DFT results

1. L12 PdCu3 (#221), uniaxial strain ε = -0.75% along [110]: r2SCAN calculated density 9.946 g/cm³, average distance from each atom to its closest neighbor 2.581 Å, smallest first-neighbour distance of palladium 2.581 Å, longest Pd–X distance (X = first-shell neighbor) 2.602 Å, mean lateral strain ε_lat 0.252 %
2. Ba2CoCuN (P4/mmm): r2SCAN calculated density 5.977 g/cm³, average distance from each atom to its closest neighbor 2.513 Å, a-axis length 5.698 Å, unit cell dimension c 3.519 Å, average nearest-neighbor distance at the 10-coordinate Cu site 3.382 Å
3. scandium nickel oxide (ScNiO3) (#161): r2SCAN calculated density 4.963 g/cm³, average distance from each atom to its closest neighbor 1.966 Å, a-axis length 5.120 Å, unit cell dimension c 13.41 Å, average nearest-neighbor distance at the 6-coordinate Sc site 2.124 Å
4. Cu-Fe-Pb compound CuFePb (#129): PBEsol calculated density 11.17 g/cm³, average distance from each atom to its closest neighbor 2.598 Å, a-axis length 3.817 Å, unit cell dimension c 6.664 Å, average nearest-neighbor distance at the 9-coordinate Pb site 2.824 Å
5. Sc-Co-Pt compound Sc4CoPt3 (#25): PBEsol calculated density 9.766 g/cm³, average distance from each atom to its closest neighbor 2.647 Å, a-axis length 3.321 Å, length of lattice vector b 4.338 Å, unit cell dimension c 9.727 Å, average nearest-neighbor distance at the 9-coordinate Pt site 2.769 Å
6. rubidium cesium scandium sulfide (RbCsSc2S4) (#187): HSE06 calculated density 3.615 g/cm³, average distance from each atom to its closest neighbor 2.805 Å, a-axis length 3.865 Å, unit cell dimension c 15.50 Å, average nearest-neighbor distance at the 6-coordinate Cs site 3.416 Å
7. ZrCo7 (P-6m2): PBEsol calculated density 9.111 g/cm³, average distance from each atom to its closest neighbor 2.444 Å, a-axis length 5.103 Å, unit cell dimension c 4.070 Å, average nearest-neighbor distance at the 12-coordinate Zr site 2.568 Å
8. Ca6SO2Br6 (#162): r²SCAN+D3(BJ) calculated density 3.515 g/cm³, average distance from each atom to its closest neighbor 2.662 Å, a-axis length 6.711 Å, unit cell dimension c 9.494 Å, average nearest-neighbor distance at the 3-coordinate Br site 2.830 Å
9. indium aluminum antimonide (InAl6Sb7) (#146): HSE06 calculated density 4.454 g/cm³, average distance from each atom to its closest neighbor 2.678 Å, a-axis length 11.63 Å, unit cell dimension c 10.77 Å, average nearest-neighbor distance at the 4-coordinate Al site 2.674 Å
10. Mo3GaC2 (P63/mmc): r2SCAN calculated density 8.525 g/cm³, average distance from each atom to its closest neighbor 2.226 Å, a-axis length 3.067 Å, unit cell dimension c 18.25 Å, average first-shell bond length around the Mo site 2.145 Å
11. Nb-Re compound Nb8Re (#139): r2SCAN calculated density 9.768 g/cm³, average distance from each atom to its closest neighbor 2.804 Å, a-axis length 9.862 Å, unit cell dimension c 3.249 Å, average nearest-neighbor distance at the 8-coordinate Re site 2.782 Å
12. Sn5SSe3Te (#160): r2SCAN calculated density 5.834 g/cm³, average distance from each atom to its closest neighbor 2.901 Å, a-axis length 4.264 Å, unit cell dimension c 53.70 Å, average nearest-neighbor distance at the 6-coordinate Sn site 3.053 Å
13. dimagnesium germanide (#189): r2SCAN calculated density 3.396 g/cm³, average distance from each atom to its closest neighbor 2.746 Å, a-axis length 7.072 Å, unit cell dimension c 4.106 Å, minimum distance from Mg to any other atom 2.670 Å [measured: Mg2Ge (Fm-3m): density = 3.086 g/cm³]
14. yttrium lutetium aluminum oxide (YLuAl2O6) (#123): HSE06 calculated density 6.981 g/cm³, average distance from each atom to its closest neighbor 1.984 Å, a-axis length 5.183 Å, unit cell dimension c 3.664 Å, average nearest-neighbor distance at the 12-coordinate Y site 2.594 Å
15. hafnium zirconium tin sulfide (Hf2ZrSnS8) (#1), Cm-ordered: r²SCAN+D3(BJ) calculated density 5.031 g/cm³, average distance from each atom to its closest neighbor 2.535 Å
16. Ti-Co-Cu compound Ti8Co3Cu (#21): r2SCAN calculated density 5.806 g/cm³, average distance from each atom to its closest neighbor 2.509 Å, a-axis length 5.039 Å, length of lattice vector b 8.707 Å, unit cell dimension c 8.126 Å, average nearest-neighbor distance at the 15-coordinate Ti site 2.945 Å